formula & space group & case & theory & remark & calculated energy gap [eV] & expt. \\
\hline
3R-MoS2 & - & +1% uniaxial deformation along [1-100] & PBE0 & - & 2.2 & - \\
Ag2S & Cmcm & - & r²SCAN-L & - & 1.3 & Ag2S (low-temperature monoclinic, P21/c): band gap 1.0 eV (298 K) \\
CoCuAl2 & Fm-3m & - & PBEsol+DMFT & - & 0.0 & - \\
Zn2GeTe4 & I-42m & -1.5% uniaxial deformation along [100] & B3PW91 & - & 1.7 & - \\
CaSe & R3m & at the lattice parameters of SrSe & GW (G0W0 from HSE06) & - & 3.7 & unstrained CaSe (NaCl type, Fm-3m): band gap 3.85 eV (single crystal, 2 K, indirect, X conduction band to Γ valence band) \\
AuCu3O2 & P2 & - & HSE06 & - & 1.7 & - \\
NaLiTiF6 & P312 & - & rSCAN & - & 5.4 & - \\
Zn2As2O7 & C2/c & - & DD-RSH-CAM+SOC & - & 6.5 & - \\
W2IrNi & P4/mmm & - & PBEsol & - & 0.0 & - \\
In3AlAs2Bi2 & P3m1 & - & PBEsol & - & 0.0 & - \\
CuHg2GaSe4 & I-4 & strained +0.75% in shear between [110] and [001] & HISS+SOC & - & 0.8 & - \\
BaMgCdSb2 & F222 & - & optB88-vdW & doubtful: the gap is so narrow that the bands may be crossed or inverted & 0.0 & - \\
TaWV2S8 & Pmm2 & +2.4% biaxial strain in the (010) plane & r²SCAN & - & 0.0 & - \\
NaPt2S3 & R-3m & - & GW (G0W0 from HSE06) & - & 2.2 & - \\
high-pressure clinoenstatite (MgSiO3) & C2/c & at 4 GPa & DD-PBE0 & - & 8.7 & MgSiO3 (enstatite, Pbca) at ambient pressure: band gap 8.8 eV (300 K, normal-incidence specular reflectance) \\
Ca2PbBr6 & C2/m & - & HSE06 & - & 4.3 & - \\